Simulation summary

With LDA, we obtain for In<sub>4</sub>Sb<sub>3</sub>P (P-43m) a shear modulus (Hill average) of 23.51 GPa, a Young's modulus (Hill average) of 61.16 GPa, an elastic constant C11 of 72.44 GPa, an elastic constant C12 of 40.52 GPa, an elastic constant C44 of 30.48 GPa and a Poisson's ratio (Hill average) of 0.301.

With PBE, we obtain for GaSrGeH (P3m1) a shear modulus (Hill average) of 35.91 GPa, a Young's modulus (Hill average) of 84.98 GPa, an elastic constant C11 of 119.5 GPa, an elastic constant C12 of 28.26 GPa and an elastic constant C13 of 17.64 GPa.

With PBEsol, we obtain for LuIn3 (Pm-3m) (on the lattice of LaIn3) a shear modulus (Hill average) of 14.07 GPa, a Young's modulus (Hill average) of 36.94 GPa, an elastic constant C11 of 53.14 GPa, an elastic constant C12 of 22.70 GPa, an elastic constant C44 of 13.35 GPa and a Poisson's ratio (Hill average) of 0.313.

Calculations on Sn<sub>3</sub>Hf<sub>3</sub>N<sub>8</sub> (P-6) with PET-OMAD-S (machine-learned potential) yield a shear modulus (Hill average) of 14.20 GPa, a Young's modulus (Hill average) of 40.96 GPa, an elastic constant C11 of 125.4 GPa, an elastic constant C12 of 117.3 GPa, an elastic constant C13 of 86.80 GPa and an elastic constant C33 of 239.7 GPa.

Calculations on GaAlAs<sub>2</sub> (Pmn2<sub>1</sub>) with PET-OMat-S (machine-learned potential) yield a shear modulus (Hill average) of 39.46 GPa and a Young's modulus (Hill average) of 97.95 GPa.

Calculations on Zr<sub>3</sub>HfSi<sub>8</sub> (Amm2) with PET-OMAD-S (machine-learned potential) yield a shear modulus (Hill average) of 93.25 GPa, a Young's modulus (Hill average) of 224.9 GPa, a Poisson's ratio (Hill average) of 0.206, a longitudinal speed of sound in a polycrystal of 6.601 km/s, a transverse speed of sound in a polycrystal of 4.016 km/s and an elastic Debye temperature of 522.0 K.

With PBEsol, we obtain for ZrGeO<sub>4</sub> (Cmmm) a shear modulus (Hill average) of 107.0 GPa, a Young's modulus (Hill average) of 275.9 GPa, a Poisson's ratio (Hill average) of 0.289, a longitudinal speed of sound in a polycrystal of 7.979 km/s and a transverse speed of sound in a polycrystal of 4.348 km/s.

Calculations on AlGaTlSb<sub>3</sub> (Imm2) with SevenNet-0 (machine-learned potential) yield a shear modulus (Hill average) of 13.11 GPa, a Young's modulus (Hill average) of 35.72 GPa, a Poisson's ratio (Hill average) of 0.363, a longitudinal speed of sound in a polycrystal of 3.306 km/s, a transverse speed of sound in a polycrystal of 1.534 km/s and an elastic Debye temperature of 160.2 K.

With SevenNet-0 (machine-learned potential), we obtain for Ba<sub>4</sub>Sb<sub>3</sub> (I-43d) a shear modulus (Hill average) of 9.91 GPa, a Young's modulus (Hill average) of 26.07 GPa, an elastic constant C11 of 41.93 GPa, an elastic constant C12 of 14.42 GPa and an elastic constant C44 of 7.93 GPa.

Calculations on ZnCd<sub>3</sub>SSe<sub>3</sub> (R3m) with PET-OMat-S (machine-learned potential) yield a shear modulus (Hill average) of 18.39 GPa, a Young's modulus (Hill average) of 49.00 GPa, an elastic constant C11 of 78.47 GPa, an elastic constant C12 of 36.96 GPa, an elastic constant C13 of 31.11 GPa and an elastic constant C33 of 83.42 GPa.

With PET-OMat-S (machine-learned potential), we obtain for Ga<sub>3</sub>Ge<sub>2</sub> (P4/mbm) a shear modulus (Hill average) of 17.06 GPa, a Young's modulus (Hill average) of 46.07 GPa, an elastic constant C11 of 81.59 GPa, an elastic constant C12 of 53.73 GPa, an elastic constant C13 of 39.36 GPa and an elastic constant C33 of 54.08 GPa.

With MACE-MPA-0 (machine-learned potential), we obtain for Pb<sub>2</sub>Ge<sub>5</sub>C (P3m1) a shear modulus (Hill average) of 18.75 GPa, a Young's modulus (Hill average) of 50.36 GPa, an elastic constant C11 of 75.78 GPa, an elastic constant C12 of 36.33 GPa, an elastic constant C13 of 40.74 GPa and an elastic constant C33 of 98.46 GPa.